Simulation summary

quartz (silicon dioxide) (P3₂21), iridium replacing silicon, charge +2, spin 1/2, about C2 symmetry, nucleus: O with 2 Si at 1.59 to 1.64 Å, 3.47 Å from the atom with the most spin, mean of 2 alike by r2SCAN on HSE06 geometries (remark: in a test radical the isotropic part was over 25% off the all-electron value) => isotropic ¹⁷O hyperfine coupling a -1.24 MHz, axial ¹⁷O hyperfine coupling b (A∥ = a + 2b) -1.12 MHz
m-hafnia, molybdenum interstitial, charge +3, spin 1/2, about C1 symmetry, nucleus: O with 1 Mo at 2.03 Å and 3 Hf at 2.14 to 2.22 Å, 2.03 Å from the atom with the most spin by HSE06 hybrid DFT => isotropic ¹⁷O hyperfine coupling a -1.45 MHz, axial ¹⁷O hyperfine coupling b (A∥ = a + 2b) -5.52 MHz, quadrupole coupling eQVzz/h of ¹⁷O -2.28 MHz, field-gradient asymmetry η 0.88, net spin on the atom (in its Voronoi cell) 0.036 electrons, net p spin on the atom (in its PAW sphere) 0.014 electrons